HSE06 run on ordered In2S1.5Se1.5 (space group Cm, No. 8), Cl_{Se} center (site 2 of 3), 1 out of 9 finished: calculated widest gap near the Fermi level = 1.600 eV, calculated gap between filled and empty levels = 0.000 eV
HISS run on HfGeO4 (hafnium germanate) (space group P-421m, No. 113), (100) facet, 6.9 Å thick film finished: electron affinity = 3.51 eV
r2SCAN run on YSc3Al4O12 (space group Pm) finished: formation energy = -3.58 eV/atom
LDA run on hexagonal Ti3Sn finished: volume = 16.9 Å³/atom